crystal; space group; system; functional; remark; result
BaMg2Pb2; P4/nmm, tetragonal; +0.75% biaxial strain in the (001) plane; PET-OMat-S (machine-learned potential); -; "E_strain 0.608 meV/atom; average in-plane stress (tensile positive) 0.410 GPa"
ScLaBiFeO6; R3, rhombohedral; -; mBJ; -; calculated band gap E_g 2.34 eV
CoPtPdNi; P4mm, tetragonal; -; PET-OMat-S (machine-learned potential); -; "stiffness matrix element C44 106.4 GPa; ν_VRH 0.289; polycrystalline longitudinal elastic wave velocity v_l 4.641 km s⁻¹; transverse sound velocity v_t of the polycrystalline aggregate 2.527 km s⁻¹; Debye temperature from elastic wave velocities 354.2 K"
GeMoCS; P-6m2, hexagonal; -; GGA-PBE; -; formation energy 0.34 eV atom⁻¹
VHfCN; P4/mmm, tetragonal; -; MACE-MPA-0 (machine-learned potential); -; "G_Hill 162.4 GPa; aggregate Young's modulus Y (VRH) 398.9 GPa; stiffness matrix element C11 453.8 GPa; stiffness matrix element C12 166.7 GPa; stiffness matrix element C13 101.9 GPa; stiffness matrix element C33 550.8 GPa"
L10 AuCu; P4/mmm, tetragonal; +0.5% biaxial strain in the (001) plane; GGA-PBEsol; -; lowest optical phonon frequency at Γ (imaginary shown as negative) 144.8 cm^-1
ordered Rb0.5K0.5DyS2; C2/m, monoclinic; -; HSE; -; largest on-site spin moment 4.995 μB
MoTaS4; P-6m2; -; PBE+D3(BJ); -; N(E) within ~0.2 eV of E_F 0.391 states/eV per atom
ordered Cd0.5Zn0.5S; P-4m2, tetragonal; -; r²SCAN; -; lowest optical phonon frequency at Γ (imaginary shown as negative) 71.32 cm^-1
ordered Si0.5Ge0.125Sn0.375; Cmm2, orthorhombic; -0.8% biaxial strain in the (001) plane; vdW-DF-C09; -; N(E) within ~0.2 eV of E_F 0.040 states/eV per atom
antiperovskite ZnCo3C; -; on the lattice of MgCo3C; GGA-PBE; -; "nearest-neighbor distance averaged over all atoms 2.042 angstrom; ⟨d_NN⟩ (Zn site, 12-fold coordination) 2.667 angstrom"
Zr5Te2Se2; C2/m; +2% biaxial strain in the (100) plane; r²SCAN; -; N(E) within ~0.2 eV of E_F 0.535 states/eV per atom
hafnium disulphide (HfS2); P6_3mc, hexagonal; -; GGA-PBE; doubtful: it includes the strain energy of another functional's geometry; relative energy (octahedral 1T polymorph taken as zero) 0.130 meV/atom
TaNbSe5; I4mm, tetragonal; at 6 GPa; GGA-PBEsol; -; volume 25.6 A^3/atom
Mg2PtPb; P6_3/mmc, hexagonal; at 0.5 GPa; GGA-PBEsol; -; ΔV/V -0.619 %
Ag2CuSn; Pm, monoclinic; -; MACE-MPA-0 (machine-learned potential); without LO-TO splitting; highest-frequency Γ mode without LO–TO splitting 152 cm^-1